Q: What does PBEsol give for lithium bismuth antimonide (LiBiSb2) (space group P-3m1) (wavelength: 350, thickness: 10)?
A: The contrast of the reflectance between polarisations at 350 nm is 2 points.